Computed values

Zr4GaSnC2 (P-6m2), neutral Zr-on-Ga antisite, 32-atom cell by PBEsol => density of states N(E) averaged over approximately EF ± 0.4 eV 0.419 states/eV per atom
Ir4Ni5 (I4/mmm), neutral Ir vacancy, 27-atom cell by PBEsol => density of states N(E) averaged over approximately EF ± 0.4 eV 1.524 states/eV per atom
ScHf2Si2 (P4/mbm), As substituting for Si, 1 in 12 by PBEsol => density of states N(E) averaged over approximately EF ± 0.4 eV 0.781 states/eV per atom
InBi (P2/m) by PBEsol => density of states N(E) averaged over approximately EF ± 0.4 eV 0.501 states/eV per atom
NiAs-type SnCu, Sn-site Mg, 1 in 16 by r2SCAN => density of states N(E) averaged over approximately EF ± 0.4 eV 0.312 states/eV per atom
Pd5ZnBi (P4/mmm) by r2SCAN => density of states N(E) averaged over approximately EF ± 0.4 eV 0.511 states/eV per atom
SrTiPd6 (P4/mmm), neutral vacancy on the Pd sublattice (next to 8 Pd and 4 Sr), 32-atom cell by HSE06 => density of states N(E) averaged over approximately EF ± 0.4 eV 0.302 states/eV per atom
L12 TiPd3 (Pm-3m), Ti-site Nb, 1 in 8 by r2SCAN (remark: doubtful) => density of states N(E) averaged over approximately EF ± 0.4 eV 0.974 states/eV per atom
ZrMo3S8 (P-6m2), Mo-site In (site 2 of 2), 1 in 9 by HISS => density of states N(E) averaged over approximately EF ± 0.4 eV 0.143 states/eV per atom
Hf3Zr2Ge3 (P63/mcm), Ge-site In, 1 in 12 by r2SCAN => density of states N(E) averaged over approximately EF ± 0.4 eV 0.475 states/eV per atom
CaSn2Bi2 (P21/m) by PBEsol => density of states N(E) averaged over approximately EF ± 0.4 eV 0.451 states/eV per atom
La3ScNi8 (Cm) by N12 => density of states N(E) averaged over approximately EF ± 0.4 eV 0.699 states/eV per atom
AgSbSeS2 (Cm) by PBEsol => density of states N(E) averaged over approximately EF ± 0.4 eV 0.407 states/eV per atom, formation energy referenced to the C2/m phases of AgSbSe3 and AgSbS3 6.586 meV/atom
MgSc2Zn (P4/mmm), neutral Zn-on-Sc antisite defect, 32-atom cell by PBEsol => density of states N(E) averaged over approximately EF ± 0.4 eV 0.923 states/eV per atom
Hf2FeIr2CuGa2 (P-4m2), Hf-site Zr, 25% Zr by HSE06 => density of states N(E) averaged over approximately EF ± 0.4 eV 0.353 states/eV per atom, near-EF spin polarization 34.25 %, net magnetic moment of the simulation cell (spin only) 4.729 μB, maximum atom-resolved spin moment 2.798 μB
Sc6RuTe2 (P31m), Te-site Se, 1 in 6 by HSE06 => density of states N(E) averaged over approximately EF ± 0.4 eV 0.633 states/eV per atom
TaWMo2Co12 (P-6m2), Mo-site vanadium, 1 in 6 by r2SCAN+rVV10 (remark: doubtful) => density of states N(E) averaged over approximately EF ± 0.4 eV 0.628 states/eV per atom, near-EF spin polarization -11.16 %, net magnetic moment of the simulation cell (spin only) 17.57 μB, maximum atom-resolved spin moment 1.079 μB
CuIn2 (I41/acd), neutral vacancy on the Cu sublattice, 24-atom cell by PBEsol => density of states N(E) averaged over approximately EF ± 0.4 eV 0.330 states/eV per atom
LaSc2Zn (P4/mmm), neutral vacancy on the La sublattice, 32-atom cell by PBEsol => density of states N(E) averaged over approximately EF ± 0.4 eV 1.263 states/eV per atom
Hf3ZrTi2N4 (Cm) by r2SCAN => density of states N(E) averaged over approximately EF ± 0.4 eV 0.408 states/eV per atom, formation energy referenced to the C2/m phases of Zr2TiN2 and Hf2TiN2 -0.476 meV/atom
RhSn2 (Fm-3m) by AM05 => density of states N(E) averaged over approximately EF ± 0.4 eV 0.384 states/eV per atom
MgPt3 (Cmmm) by PBEsol => density of states N(E) averaged over approximately EF ± 0.4 eV 0.652 states/eV per atom, G_VRH 86.75 GPa, VRH Young's modulus 229.4 GPa, Poisson's ratio (Hill) 0.322
CaY2HfP4 (P2/m), neutral vacancy on the Y sublattice (site 2 of 2), 32-atom cell by HSE06 => density of states N(E) averaged over approximately EF ± 0.4 eV 0.291 states/eV per atom
Ba4GaO (Pmn21) by HSEsol => density of states N(E) averaged over approximately EF ± 0.4 eV 0.732 states/eV per atom